Calculations on gaseous Si(SiH3)F2 (name: difluoro(silyl)silicon) with ωB97X-D3(BJ) yield a vibrational zero-point energy of 0.835 eV, a lowest harmonic frequency of 100 cm⁻¹ and a maximum harmonic wavenumber ν̃_max of 2268 cm⁻¹.
Calculations on gaseous SiHMe(OEt)2⁺ (doublet, cation of: diethoxy(methyl)silane (DEMS)) with ωB97X-D3(BJ) yield a vibrational zero-point energy of 5.085 eV.
Calculations on gaseous Hdmap (name: 1-dimethylamino-2-propanol) with ωB97X-D3(BJ) yield a vibrational zero-point energy of 4.999 eV.
Calculations on gaseous Rh(allyl)(CO)3⁺ (doublet, cation of: (allyl)tricarbonylrhodium) with ωB97X-D3(BJ) yield a vibrational zero-point energy of 2.617 eV.
With ωB97X-D3(BJ), we obtain for gaseous OtBu (name: tert-butoxyl radical) a vibrational zero-point energy of 3.354 eV.
Calculations on gaseous SeO2Cl⁺ (singlet, rearranged, cation of: chlorodioxoselenium) with ωB97X-D3(BJ) yield a vibrational zero-point energy of 0.204 eV.
Calculations on gaseous ReBr (name: rhenium monobromide) with ωB97X-D3(BJ) (remark: a ground state's spin is unsure) yield a vibrational zero-point energy of 0.014 eV and an ωe of 230 cm⁻¹.
Calculations on gaseous ZnMe(iPr) (name: isopropyl(methyl)zinc) with ωB97X-D3(BJ) yield a vibrational zero-point energy of 3.497 eV.
With ωB97X-D3(BJ), we obtain for gaseous Ga(O)H⁻ (doublet, anion of: hydridooxogallium) a vibrational zero-point energy of 0.175 eV.
With ωB97X-D3(BJ), we obtain for gaseous InMe⁺ (doublet, cation of: methylindium) a vibrational zero-point energy of 0.921 eV, a lowest harmonic frequency of 243 cm⁻¹ and a maximum harmonic wavenumber ν̃_max of 3237 cm⁻¹.
With ωB97X-D3(BJ), we obtain for gaseous AlEtCl2⁺ (doublet, cation of: dichloro(ethyl)aluminium) a vibrational zero-point energy of 1.790 eV.
With ωB97X-D3(BJ), we obtain for gaseous IrCl(NH2)⁺ (triplet, cation of: amidochloroiridium) a vibrational zero-point energy of 0.744 eV, a lowest harmonic frequency of 93 cm⁻¹ and a maximum harmonic wavenumber ν̃_max of 3567 cm⁻¹.
Calculations on gaseous NHCl2⁺ (doublet, cation of: dichloroamine) with ωB97X-D3(BJ) yield a vibrational zero-point energy of 0.458 eV.
Calculations on gaseous CuCp(CO)⁻ (doublet, anion of: carbonyl(cyclopentadienyl)copper) with ωB97X-D3(BJ) (remark: the ion is at best metastable) yield a vibrational zero-point energy of 2.393 eV.
With ωB97X-D3(BJ), we obtain for gaseous GeCl(OH)⁺ (doublet, cation of: chloro(hydroxo)germanium) a vibrational zero-point energy of 0.399 eV.
Calculations on gaseous AlF3(thf) (name: trifluoro(tetrahydrofuran)aluminium) with ωB97X-D3(BJ) yield a vibrational zero-point energy of 3.496 eV.
Calculations on gaseous BH(NHMe)2 (name: bis(methylamino)borane) with ωB97X-D3(BJ) yield a vibrational zero-point energy of 3.372 eV.
Calculations on gaseous OtBu⁺ (singlet, rearranged, cation of: tert-butoxyl radical) with ωB97X-D3(BJ) yield a vibrational zero-point energy of 3.399 eV.
With ωB97X-D3(BJ), we obtain for gaseous Si(SiH3)F2⁺ (singlet, cation of: difluoro(silyl)silicon) a vibrational zero-point energy of 0.857 eV, a lowest harmonic frequency of 46 cm⁻¹ and a maximum harmonic wavenumber ν̃_max of 2340 cm⁻¹.
With ωB97X-D3(BJ), we obtain for gaseous SeS⁺ (doublet, cation of: selenium monosulfide) a vibrational zero-point energy of 0.043 eV and an ωe of 699 cm⁻¹.
Calculations on gaseous FeCl2 (name: iron dichloride) with ωB97X-D3(BJ) yield a vibrational zero-point energy of 0.064 eV.
Calculations on gaseous Ti(OMe)3(SMe)⁺ (doublet, cation of: (methanethiolato)trimethoxotitanium) with ωB97X-D3(BJ) yield a vibrational zero-point energy of 4.486 eV.
Calculations on gaseous AuI2 (name: gold diiodide) with ωB97X-D3(BJ) yield a vibrational zero-point energy of 0.032 eV.
Calculations on gaseous W(O)H2 (name: dihydridooxotungsten) with ωB97X-D3(BJ) yield a vibrational zero-point energy of 0.404 eV.
With ωB97X-D3(BJ), we obtain for gaseous RuClBr2⁻ (quintet, anion of: dibromochlororuthenium) a vibrational zero-point energy of 0.059 eV.
With ωB97X-D3(BJ), we obtain for gaseous InH2(OEt)⁻ (doublet, anion of: ethoxodihydridoindium) a vibrational zero-point energy of 2.159 eV.
Calculations on gaseous SnH(vinyl)⁺ (doublet, rearranged, cation of: hydrido(vinyl)tin) with ωB97X-D3(BJ) yield a vibrational zero-point energy of 1.431 eV, a lowest harmonic frequency of 205 cm⁻¹ and a maximum harmonic wavenumber ν̃_max of 3251 cm⁻¹.
Calculations on gaseous Sr(C5Me5)⁺ (singlet, cation of: (pentamethylcyclopentadienyl)strontium) with ωB97X-D3(BJ) yield a vibrational zero-point energy of 6.053 eV.
With ωB97X-D3(BJ), we obtain for gaseous RuCp(CO)⁺ (singlet, cation of: carbonyl(cyclopentadienyl)ruthenium) a vibrational zero-point energy of 2.568 eV.
Calculations on gaseous Mo(allyl)2 (name: bis(allyl)molybdenum) with ωB97X-D3(BJ) (remark: a ground state's spin is unsure) yield a vibrational zero-point energy of 3.821 eV.
Calculations on gaseous Rh(CO)2 (name: dicarbonylrhodium) with ωB97X-D3(BJ) yield a vibrational zero-point energy of 0.411 eV, a lowest harmonic frequency of 80 cm⁻¹ and a maximum harmonic wavenumber ν̃_max of 2146 cm⁻¹.
Calculations on gaseous PtOCl2⁺ (doublet, cation of: dichlorooxoplatinum) with ωB97X-D3(BJ) yield a vibrational zero-point energy of 0.146 eV.